When the reaction Mg-O-H* + InMe3 → Mg-O-InMe2* + CH4 (next cycle's ligand exchange; following O-H* + MgCp2 → O-Mg(C5H5)* + CpH and then O-Mg(C5H5)* + H2O → O-Mg(OH)* + CpH; the grafted Mg is bonded to two O and one OH of the surface) on α-cristobalite SiO2(101) with 4.9 single silanols per nm² (1.63 nm² cell) is calculated with r2SCAN+rVV10 (remark: the reference surface relaxed to a lower form; the starting fragment isn't quite the equation's; charges from the smooth valence density), the atoms-in-molecules (Bader) charge on the reacting oxygen in the activated complex is -1.33 e, the atoms-in-molecules (Bader) charge on the reacting hydrogen in the activated complex is 0.47 e, the atoms-in-molecules (Bader) charge on the reacting indium in the activated complex is 1.37 e and the atoms-in-molecules (Bader) charge on the reacting carbon in the activated complex is -0.29 e.
When the polar Pca2₁ phase of HfO2 with 6.25 cat.% Ba and 6.25 cat.% W (zero stress, single Hf28Ba2W2O64 SQS, single domain, axis 1 ∥ long axis, axis 3 ∥ P (fluorite reference)) is calculated with r2SCAN+rVV10, the frozen-ion piezoelectric constant e33 is 0.61 C/m², the internal-strain contribution to the piezoelectric constant e33 is -2.50 C/m² and the clamped-ion elastic modulus C33 is 439 GPa.
When the reaction O(surface) + F2(g) → 2 F(surface) + 1/2 O2(g) on fluorinated monoclinic ZrO2(001) surface bearing 7.5 bridging F/nm², after 0.9 O/nm² were each substituted by 2 F (lateral cell area of 1.07 nm²) is calculated with RPBE//r2SCAN+rVV10 (remark: not checked against measurements; a rebuilt layer, which a real surface needn't reach), the average reaction energy from zero to this coverage is -4.30 eV.
When an O atom (bonded to 1 In and 2 Ga; 2.86 Å from the defect) at an O vacancy with one H 2.3 Å away (charge -1; as H on metal; the missing O was bonded to 1 In and 2 Ga; the metals nearest to the vacant site are Ga at 1.5 Å, Zn at 1.6 Å, Zn at 2.3 Å, Ga at 2.5 Å and Ga at 3.0 Å) in amorphous InGaZnO4 is calculated with LAK on r2SCAN geometries (remark: such values missed their lab check; a learned potential made the glass; metals trap two of the electrons, and in HSE06 such forms are almost never as stable as charge +1), the C_Q(¹⁷O) is 5.81 MHz.
We ran r2SCAN on a V_O filled by one H in amorphous In-Ge-O, In:Ge = 5:1 (charge state +1, H bonded to In (1.82 Å), closest O 2.74 Å away from H) (remark: a learned potential made the glass; this method's wavenumbers just missed their lab check) and found that its top harmonic frequency among the H vibrations is 1403 cm-1 and its Bader net charge on hydrogen is -0.44 e.
When the reaction SiCl2(g) + CH3* → CH2(SiHCl2)* (insertion in a surface bond) at a surface Si atom on otherwise H-covered 4H-SiC(11-20) (a neighbouring C bears H, 1.07 nm² cell) is calculated with r2SCAN+rVV10, the change in outward electric dipole moment per cell on forming the activated complex from the unreacted surface is -0.24 e Å and the outward dipole moment change of the cell, from the pre-step surface to the adsorbed products is -0.32 e Å.
When the 1st intermediate of Si-O cleavage by aq. HF2⁻ (Si(OSiH3)(OH)2-OSiH3, cluster model for SiO2) (4 further explicit waters, etchant at 1 mol/L, associative path; at this point: adduct) is calculated with B3LYP-D4/C-PCM, the Si(central)–O(leaving) bond length is 1.733 angstrom, the Si-F bond length (entering group) is 1.795 angstrom and the angle between the newly bound group and the leaving group at the reaction center is 178 degrees.
When the gas-phase dissociative ionization e⁻ + Ru(CO)2(tBu-dad) → Ru(CO)(tBu-dad) + CO⁺ + 2 e⁻ (tBu-dad: 1,4-di-tert-butyl-1,4-diazabutadiene) is calculated with ωB97M-V//ωB97X-D3(BJ) (remark: not checked against measurements; a ground state's spin is unsure), the thermodynamic energy threshold E_thr at 0 K is 16.05 eV.
We ran r2SCAN ΔSCF on HSE06 geometries on a Ga atom (bonded to 4 O at 1.85 to 1.92 Å and 1 H at 1.95 Å; bonded to the added H; 1.0 Å into the amorphous InGa3Zn2O8 from the interface) at an O vacancy with added 2 H (charge +2; 0.1 Å into the amorphous Al2O3 from the interface) in a stack of a-Al2O3/a-InGa3Zn2O8 stack (remark: atoms' shifts narrowly missed their lab check; one small model of the interface; includes a wider rearrangement of the stack) and found that its ΔBE(Ga 2p) vs. the interior mean of defect-free amorphous InGa3Zn2O8 is 0.59 eV.
When an ordered monolayer of the thiol C6HF5S (R-SH → RS* + ½ H2, R = pentafluorophenyl) on bare (110)-oriented RuAl surface (3.19 molecules/nm², 2 per cell) is calculated with BEEF-vdW on rev-vdW-DF2 geometries (remark: this kind of calculation missed its lab check; r2SCAN+rVV10's magnetism here may be an artefact; such changes were mostly too negative), the work function difference (coated minus uncoated) is 0.41 eV.
When Br incorporated on the S sublattice in rhombohedral MoS2 (Wyckoff 3a site, 3-fold coordinated by Mo, mean neighbour distance 2.40 Å) is calculated with r2SCAN+rVV10 with HSE06 band edges (remark: this method missed its lab check), the highest stable defect charge state is 1 e.
We ran r2SCAN+rVV10 on a BaTiO3-based perovskite alloy with 1 La on the Ba sublattice and 1 Sc on the Ti sublattice per 8 formula units (1 SQS cell, unstressed, sp. gr. R3m, apc ≤ bpc ≤ cpc) (remark: not checked against measurements; the cell is polar, so this may be a frozen ferroelectric's response; includes local shifts around the defects) and found that its ionic polarisation using formal charges is 20.7 μC/cm².
When a surface Rh atom (bonded to H and 9 Rh, and to C of the adsorbate; 0.1 Å above the adsorbate-free surface's top heavy atom) beside the adsorbed product of the step NMe2* → MeN=CH2* + H* (earlier: NMe2 is adsorbed alone) on clean Rh(111) (at a coverage of 1.01/nm²) is calculated with r2SCAN on r2SCAN+rVV10 geometries (remark: the product may have lower forms), the atoms-in-molecules (AIM) charge on Rh in the ground state is 0.11 e and the atoms-in-molecules (AIM) charge on Rh with the core vacancy present and its charge counted is -0.03 e.
When Sc incorporated on the Al sublattice in alpha-Al2O3 [No. 167] (lowest-energy structure taken separately for each charge) is calculated with HSE06 (remark: the supercell may bias an open shell's anisotropy; not checked against measurements), the change in defect formation energy at -1.5% volumetric strain under hydrostatic deformation, charge state +1, Fermi level at the VBM is 230 meV, the change in defect formation energy at +1.5% volumetric strain under hydrostatic deformation, charge state +1, Fermi level at the VBM is -225 meV, the formation enthalpy change of the defect in charge state +1 with -2% equibiaxial strain in the (001) plane, Fermi energy at the valence-band edge is 577 meV, the formation enthalpy change of the defect in charge state +1 with +2% equibiaxial strain in the (001) plane, Fermi energy at the valence-band edge is -383 meV, the E_form(ε = -1%) − E_form(ε = 0), uniaxial σ ∥ [100], q = +1, EF = EV, lowest-energy orientation is 93 meV and the E_form(ε = +1%) − E_form(ε = 0), uniaxial σ ∥ [100], q = +1, EF = EV, lowest-energy orientation is -70 meV.
When an intermediate in the gas-phase oxidative addition of GeH4 to RhCl3 to give RhH(GeH3)Cl3 (singlet state, old and new bonds both present) is calculated with PBE0-D3(BJ)//ωB97X-D3(BJ) (remark: not checked against measurements; a ground state's spin is unsure), the 298 K enthalpy referenced to the isolated reactants is -56.8 kJ/mol.
When one impact of a neutral 25 eV Ar atom on AlN(0001), with NH2 on three in four of the top Al atoms and NH3 on the rest (incident along the normal, aimed at a point 0.1 Å from the highest Al atom, on a line that passes 0.75 Å from H 0.6 Å above the top and 0.90 Å from H 0.5 Å above the top, slab at 0 K, depths below the host's highest atom, negative above it) is calculated with r2SCAN molecular dynamics (remark: the total energy wasn't well conserved; one trajectory, not a mean), the E_kin of the projectile at 96.9 fs is 0.31 eV, the E_kin of the projectile at 127.6 fs is 1.18 eV, the E_kin of the projectile at 150.6 fs is 1.86 eV, the E_kin of the projectile at 187.1 fs is 2.87 eV and the E_kin of the projectile at 203.1 fs is 3.04 eV.
When O on P's site next to P on In's site in zinc-blende InP [F-43m] (charge +1, C3v symmetry, local vibrational mode: the 2nd highest of 7 found about its light atoms, 2-fold degenerate) is calculated with r2SCAN (remark: further local modes may be missing), the harmonic wavenumber is 383 cm-1 and the harmonic frequency calculated in the 64-atom host supercell with one k-point is 383 cm-1.
We ran r2SCAN ΔSCF on r2SCAN+rVV10 geometries on a surface Si atom (bonded to 4 Ni and Si, and to Ga of the adsorbate; 0.2 Å above the adsorbate-free surface's top heavy atom) beside intact adsorbed GaCl3 on bare (010) surface of NiSi (space group Pnma, b < a and b < c) (at a coverage of 0.89/nm²) (remark: its lab check passed, but had no case like this; the thin slab distorts; the surface is metastable, as it has a lower form; partly dissociated, with a bond stretched by over 18%; at best metastable, as a reacted form is lower) and found that its Si 2p3/2 core-level binding energy relative to EF (calibrated against one experimental peak) is 99.16 eV, its XPS chemical shift of Si 2p3/2 from the substrate component is -0.40 eV, its initial-state Si 2p3/2 chemical shift referenced to the substrate signal is -0.40 eV and its final-state contribution to the Si 2p3/2 core-level shift relative to the substrate peak is 0.00 eV.
We ran DD-PBE0 + transition-state theory with r2SCAN prefactors on H interstitial in amorphous In-W-Zn-O (In:W:Zn = 3:1:2) (realization no. 2 of the 155-atom cell) (remark: a learned potential made the glass; the activation energy is too high, to judge by measurements on In-Ga-Zn oxides) and found that its log D (base 10, D in cm²/s) for the +1 charge state at 100 °C is -15.5, its log D (base 10, D in cm²/s) for the +1 charge state at 200 °C is -12.6, its log D (base 10, D in cm²/s) for the +1 charge state at 300 °C is -10.8 and its log D (base 10, D in cm²/s) for the +1 charge state at 400 °C is -9.5.
We ran r2SCAN on the polar Pca2₁ phase of ZrO2 with 3.12 cat.% Ca and 3.12 cat.% W (zero stress, single Zr30CaWO64 SQS, single domain, axis 1 ∥ long axis, axis 3 ∥ P (fluorite reference)) (remark: not checked against measurements) and found that its piezoelectric coefficient d33 is -2.2 pm/V, its piezoelectric coefficient d31 is -6.8 pm/V, its piezoelectric coefficient d32 is -2.8 pm/V, its piezoelectric coefficient d15 is -5.0 pm/V, its piezoelectric coefficient d24 is 8.8 pm/V and its film piezoelectric modulus d33,f under substrate clamping, along c is -4.69 pm/V.
When Ga_Si near the SiO2/Al0.25Ga0.75N heterointerface on the polar faces (a-SiO2, 2.3 Å from interface 1 on metal-polar Al0.25Ga0.75N(0001), site with 4 O neighbours) is calculated with HSE06 (remark: one site in one model; a metastable level; includes a wider rearrangement of the stack; this method missed its lab check), the ε(0/-1) − E_VBM, Al0.25Ga0.75N is 0.25 eV, the thermodynamic transition level (0/-1), energy below the conduction band edge of Al0.25Ga0.75N is 3.47 eV, the (0/-1) charge transition level above the VBM of amorphous SiO2 is 1.25 eV and the EC − Et (0/-1, a-SiO2) is 6.22 eV.
When Na incorporated on the Mg sublattice adjacent to Ti incorporated on the Mg sublattice in MgO (net charge +1 e) is calculated with r2SCAN, the mean QTAIM charge q(Mg) of 3 atoms 3.9 Å from the centre of the defect is 1.67 e and the Bader charge of one Mg atom 4.4 Å from the defect center is 1.68 e.
We ran r2SCAN molecular dynamics on the recoil ejection of HfBr from the surface of hydroxylated monoclinic HfO2(001), with 7.6 bridging OH per nm², then modified (OH replaced by Br: 0.9 per nm²) (kick along the outward normal to the group HfBr as a whole, which has 6 Hf-O bonds to the surface and whose Hf lies 2.44 Å below the highest atom, 1.06 nm² cell at 0 K, one trajectory after a recoil of 17.0 eV, the departing fragment being the kicked atoms with any ligands that hung on them, less any that have broken away) (remark: may be off, as the trajectory didn't conserve energy well) and found that its backward pull on the departing fragment at 149.56 fs is 0.99 eV/Å, its backward pull on the departing fragment at 190.7 fs is 0.05 eV/Å, its backward pull on the departing fragment at 233.14 fs is 1.32 eV/Å and its backward pull on the departing fragment at 281.46 fs is 0.89 eV/Å.
We ran PBEsol ΔSCF on r2SCAN+rVV10 geometries on a C atom (in C5HF6O2; bonded to 3 F and C; one of 2 alike) of reacted hexafluoroacetylacetone (enol) (split into C5HF6O2 (on Y) and H (on O)) on (111)-oriented bixbyite Y2O3 with a bare surface (at a coverage of 0.52/nm²) (remark: not checked against measurements; other products may be lower; less sure, as electrons probably drifted into a level that the hole pulls down) and found that its C 1s BE shift relative to the free Hhfac molecule (C bonded to 3 F and C), 2-atom average is -1.04 eV.
When gaseous CoCl2(NH3) (name: amminedichlorocobalt) is calculated with binary-encounter-Bethe (BEB) theory on G0W0 levels//ωB97X-D3(BJ) (remark: not checked against measurements), the Maxwellian-averaged ionization rate coefficient at an electron temperature of 2 eV is 3.2e-16 m³/s, the Maxwellian-averaged ionization rate coefficient at an electron temperature of 3 eV is 2.7e-15 m³/s, the Maxwellian-averaged ionization rate coefficient at an electron temperature of 5 eV is 1.8e-14 m³/s and the Maxwellian-averaged ionization rate coefficient at an electron temperature of 10 eV is 9e-14 m³/s.
We ran PBEsol on HSE06 geometries on B incorporated on the Si sublattice adjacent to the O vacancy in hafnon (HfO4Si) (charge +2, spin 1/2, about Cs symmetry, nucleus: Hf with 7 O at 2.08 to 2.25 Å, 2.25 Å from the atom with the most spin) (remark: the isotropic part lacks core polarization) and found that its A_iso(¹⁷⁷Hf) is -12.0 MHz and its ¹⁷⁷Hf anisotropic hyperfine parameter b (A∥ = a + 2b) is -0.80 MHz.
When a regular Si-N bond near the interface of nitrided SiO2 on Si0.75Ge0.25(110) strained to Si (0.2 Å into the amorphous SiO2 from interface 1, total charge 0, reaction: Si-N + H2 → Si-H + H-N) is calculated with r2SCAN (remark: one path at one site in one model; may include a change elsewhere in the stack; only H's modes are counted; not checked against measurements), the change in forward barrier height due to zero-point energy, for hydrogen is -0.021 eV, the zero-point correction to the forward migration or reaction barrier for ²H is -0.015 eV, the zero-point energy correction to the reverse barrier for hydrogen is -0.120 eV, the zero-point energy correction to the reverse barrier for deuterium is -0.085 eV, the ZPE correction to the reaction energy (H) is 0.099 eV and the ΔZPE of reaction for D is 0.070 eV.
We ran LC-ωPBE-D3(BJ)/SMD//B3LYP-D4 on the aqueous oxidation of the Si-H bond of SiH-H on an edge of a ten-atom cage cut from silicon and capped with H, as on a (100) face (a cluster model of silicon) by peracetic acid with HF (concerted oxidation pathway, 3 extra explicit waters, 1 mol L⁻¹ pre-associated etchant) (remark: this method missed its lab check) and found that its relative Gibbs energy of the pre-reactive complex (25 °C, separated reactants as zero) is 18.9 kJ/mol, its Gibbs free energy of activation relative to the separated reactants at 25 °C (Si–O and H–O forming, Si–H and O–O breaking, 4 H transferred) is 150.2 kJ/mol and its free energy of the product complex with respect to the isolated reactants at 25 °C is -398.3 kJ/mol.
We ran transition-state theory on r2SCAN+rVV10 on a single Pd atom adsorbed at the B step edge (triangular microfacet) of Zn(0001) (remark: this method missed its lab check on barriers; the adatom is metastable, as it's lower once it enters or rearranges the surface; the prefactor is assumed, and may be tenfold off) and found that its step-edge diffusion hop rate per path along the lower side of the step at 25 °C is 7.5e+09 s⁻¹, its step-edge diffusion hop rate per path along the lower side of the step at 100 °C is 2.2e+10 s⁻¹ and its step-edge diffusion hop rate per path along the lower side of the step at 250 °C is 7.8e+10 s⁻¹.
When monoclinic β-Ga2O3 (C2/m) with 8.33% of the Ga atoms replaced by Mn (3.2×10²¹ cm⁻³) (periodically repeated neutral dopants, site with 6 O neighbors and point symmetry m, r2SCAN lattice constants of the pristine host, no SOC) is calculated with HSE06 on r2SCAN geometries (remark: not checked against measurements; another form is close in energy, and other methods may prefer it; other states lie between the host-like edges), the calculated bandgap shift upon doping, measured between the host-like band edges is 0.211 eV and the energy separation of filled and empty bands in the doped crystal at the calculated k-points is 2.413 eV.
When the Mo/o-Hf0.5Zr0.5O2/Mo stack in short circuit ((001)-oriented Pca2_1 film, (110)-oriented metal) (8 cation planes thick, ordered alloy, bcc Mo strained to fit the film, abrupt single-domain model, polarization counted from cubic fluorite, with Hf in place of all the outermost cations at its top interface, polarized away from the top interface) is calculated with LDA on r2SCAN+rVV10 geometries (remark: not checked against measurements), the n-type Schottky barrier shift at the top interface with respect to the stoichiometric case is -0.03 eV.
When the reaction Mo(cyclo[CCHCHCHCHCH])* → Mo* + cyclo[CCHCHCHCHCH]* on Mo/Si-terminated tetragonal MoSi2(110) is calculated with harmonic transition-state theory on RPBE//rev-vdW-DF2 (remark: DFT didn't follow the whole path), the log10 of the forward rate coefficient in s⁻¹ at 200 °C is -5.7, the log10 of the forward rate coefficient in s⁻¹ at 300 °C is -2.5, the log10 of the forward rate coefficient in s⁻¹ at 400 °C is -0.2 and the log10 kb (s⁻¹ per site, unit coverages) at 300 °C is 11.0.